Computed values

Fe$_2$B (iron hemiboride) [I4/mcm], (100)-oriented surface, 10.0 Å film / r²SCAN / net moment: 1.6 μB per atom
Sc3Ru2Co [P4/mmm], (101) surface, 11.9 Å film / r²SCAN / mean distance to the nearest neighbour: 2.646 Å / distance between the film's outermost nuclei: 10.71 Å / shortest distance between two atoms: 2.546 Å
Al$_6$RhBa [P4/mmm], Si incorporated on the Al sublattice (next to 5 Al), 1 in 24 / PBEsol / density of states within about 0.4 eV of the Fermi level: 0.362 states/eV per atom
IrRu$_5$Nb$_4$ [P$\bar{1}$], (100)-oriented surface, 8.9 Å film / LDA / density of states within about 0.2 eV of the Fermi level: 0.753 states/eV per atom
AlAg$_4$Cu$_4$ [Cm] / EAM (force field) / elastic Debye temperature: 269.3 K
Ba$_2$KSbO [C2/m] / HSE06 / computed band gap: 0.8 eV
VS2H [R3m] / PBEsol+DMFT / largest lasting moment of a d shell in the paramagnet: 0.043 μB / largest instantaneous moment of a d shell: 1.727 μB
BiNa$_2$Cs [R$\bar{3}$m] / r²SCAN / lattice constant a: 5.457 Å / lattice constant c: 19.14 Å
ordered HfTi$_2$Si$_{0.5}$Ge$_{0.5}$O$_8$ [Immm] / PBEsol / mean electron mass: 1.29 electron masses
TiTa3O6 [R-3], Cl substituting for O (4-fold site), 1 in 24 / PBEsol / substitution energy: 3.9 eV
Fe$_7$Si [I4/mmm], (100)-oriented surface, 3.9 Å film / PBEsol+SOC / computed band gap: 0.0 eV
Ga$_8$Ni$_3$CoBa$_4$ [Cm] / PET-OMat-S (machine-learned potential) / shear modulus (Hill average): 20.61 GPa / Young's modulus (Hill average): 53.61 GPa / highest zone-centre vibration of the computed cell: 221.5 cm⁻¹ / energy of mixing from BaNiGa2 and BaCoGa2 in the Cmcm structure: -0.926 meV/atom / Poisson's ratio (Hill average): 0.301 / longitudinal speed of sound in a polycrystal: 3.419 km/s